Q: What does r²SCAN give for TaIr2Zn (I4/mmm) (remark: metallic, and in good metals electrons carry most of the heat)?
A: The Pugh's ratio B/G is 2.42, the longitudinal wave speed cL is 4.90 km/s, the transverse acoustic velocity is 2.53 km/s, the average speed of sound is 2.83 km/s, the Debye temperature is 343 K and the minimum lattice contribution to the thermal conductivity is 0.92 W/m·K.

Task: estimate the r2SCAN+rVV10 result for trigonal Ba₃Se₂S (P-3m1, no. 164).
Answer: Pugh's ratio B/G 1.74, longitudinal wave speed cL 3.97 km/s, transverse acoustic velocity 2.26 km/s, average speed of sound 2.52 km/s, Debye temperature 229 K and minimum lattice contribution to the thermal conductivity 0.44 W/m·K

Task: estimate the r²SCAN result for orthorhombic ScVP (Pnma, no. 62) (remark: metallic, and in good metals electrons carry most of the heat).
Answer: Pugh's ratio B/G 1.34, longitudinal wave speed cL 7.70 km/s, transverse acoustic velocity 4.71 km/s, average speed of sound 5.20 km/s, Debye temperature 625 K and minimum lattice contribution to the thermal conductivity 1.6 W/m·K

Task: estimate the r²SCAN result for Ti2Pt2GaAl (P-6m2) (remark: metallic, and in good metals electrons carry most of the heat).
Answer: Pugh's ratio B/G 2.78, longitudinal wave speed cL 4.90 km/s, transverse acoustic velocity 2.42 km/s, average speed of sound 2.71 km/s, Debye temperature 325 K and minimum lattice contribution to the thermal conductivity 0.88 W/m·K